Simulation summary

Within r2SCAN+rVV10, K$_2$PrSbS$_4$ (P2/c) (remark: 4f moments left out) is found to have a net magnetic moment of 0.00 μB per atom. NaTa$_3$Ir$_3$CuSnGeSb$_2$ (R3m) was studied in r²SCAN, where its net magnetic moment equals 0.00 μB per atom. Within r²SCAN, ZnMoN$_2$ (P6$_3$/mmc) is found to have a net magnetic moment of 0.00 μB per atom. Ba2SbF7 (P21/c) was studied in r2SCAN+rVV10, where its net magnetic moment equals 0.00 μB per atom. Within r2SCAN+D4, GeClF (Pnma) is found to have a net magnetic moment of 0.00 μB per atom. Within r²SCAN, Y$_3$CO (C2/m) is found to have a net magnetic moment of 0.00 μB per atom. Ba2FeScO6 (P63mc) was studied in r2SCAN+U, where its net magnetic moment equals 0.00 μB per atom. Pt$_2$ZnGa (P4/mmm) was studied in optB86b-vdW, where its net magnetic moment equals 0.00 μB per atom. WO$_2$(SeO$_3$) (P2$_1$/c) was studied in r2SCAN+D4, where its net magnetic moment equals 0.00 μB per atom. Within HSE, chalcopyrite zinc silicon diarsenide (I$\bar{4}$2d) is found to have a net magnetic moment of 0.00 μB per atom. Within r2SCAN+U, FeAl$_2$(PO$_4$)$_3$ (P$\bar{1}$) is found to have a net magnetic moment of 0.00 μB per atom. Within r²SCAN, LaThSc2Sb4 (R-3m) is found to have a net magnetic moment of 0.00 μB per atom.